First-principles data

Calculations on TlAlAs2O6 (P312) with r2SCAN+rVV10 yield a net spin moment of 0.00 μB per atom. With r2SCAN+U+rVV10, we obtain for FeTl2LiCl6 (P-3m1) a net spin moment of 0.00 μB per atom. Calculations on BeIr3Sr2 (P63/mmc) with DFT-r2SCAN (remark: the magnetic order is undecided) yield a net spin moment of 0.08 μB per atom. With DFT-r2SCAN, we obtain for Zn4Cu5Ni2Sc3 (R-3m) a net spin moment of 0.00 μB per atom. With r2SCAN+U+rVV10, we obtain for perovskite MnGdO3 a net spin moment of 0.60 μB per atom. Calculations on AlPd2NaO6 (C2/m) with r2SCAN+rVV10 yield a net spin moment of 0.00 μB per atom. With DFT-r2SCAN, we obtain for PtNiO2 (R-3m) a net spin moment of 0.26 μB per atom. Calculations on AlRu2Sc2Lu4 (Immm) with DFT-r2SCAN yield a net spin moment of 0.00 μB per atom.